Computed values

PbZnSnS3 (space group P3m1), cell parameters taken from PbCdSnS3 by DFT (PBEsol) -> calculated smallest direct gap 0.538 eV
4H-ZnS, +4.5% shear deformation between [1-100] and [11-20] by vdW-DF3-opt1 -> calculated band gap 1.92 eV [measured: unstrained ZnS (4H, P63mc): band gap = 3.85 eV]
GaAlP2 (space group P3m1), +3.6% shear deformation between [1-100] and [0001] by PET-OMAD-S (machine-learned potential) -> energy relative to the unstrained cell 3.015 meV/atom, shear stress 1.309 GPa
PbBiF5 (space group C2/c) by DFT (r2SCAN) -> lowest optical phonon at the zone centre (negative if imaginary) -57.95 cm⁻¹, mean electronic relative permittivity 2.766, long-wavelength refractive index (mean over directions) 1.663
Au6CdAg (space group Cmmm) by r²SCAN+D3(BJ)-ATM -> formation energy -0.11 eV per atom
PbGeSi4 (space group Cm) by DFT (PBEsol) -> density of states within about 0.2 eV of the Fermi level 0.055 states/eV per atom, shear modulus (Hill average) 44.53 GPa, Young's modulus (Hill average) 110.8 GPa, Poisson's ratio (Hill average) 0.244, longitudinal speed of sound in a polycrystal 5.285 km/s, transverse speed of sound in a polycrystal 3.076 km/s
La4Ag3Zn (space group P4/mmm), under 4 GPa by optB88-vdW -> calculated band gap 0.00 eV
ZrMnCoGe (space group F-43m), cell parameters taken from TiMnCoGe by DFT-LDA -> largest spin moment on one atom 0.000 μB